| formula | space group | method | calculated band gap with spin-orbit coupling [eV] |
|---|---|---|---|
| CaMn2SbO4 | C2/c, No. 15 | r2SCAN+U | 0.00 |
| Na4BiIn3O8 | R-3m | HSE06 | 2.44 |
| CH4I | Ama2 | HSE06 | 0.00 |
| Ba6PtAg2 | P21/c, No. 14 | r2SCAN | 0.00 |
| Ba2NiAu | Amm2, No. 38 | r2SCAN | 0.00 |
| Mn5PdPt6 | Immm, No. 71 | r2SCAN | 0.00 |
| ZnGaSn | I4mm, No. 107 | r2SCAN | 0.00 |
| Sc4PTe2Se | P2/m, No. 10 | r2SCAN | 0.00 |
| La5Sn3S | P63/mcm, No. 193 | r2SCAN | 0.00 |
| Au8In3Ge2 | C2/m, No. 12 | r2SCAN | 0.00 |
| Hf3RhSi3 | Cmcm, No. 63 | r2SCAN | 0.00 |
| Ga8BiAs7 | F-43m | HSE06 | 0.25 |
| Sr2NiIr3Ga4 | P-4m2, No. 115 | r2SCAN | 0.00 |
| LaMgPt4Ga2 | R-3m | r2SCAN | 0.00 |
| SrAuSbSe3 | P21/m | HSE06 | 0.00 |
| La5Al2Bi | I4/mcm, No. 140 | r2SCAN | 0.00 |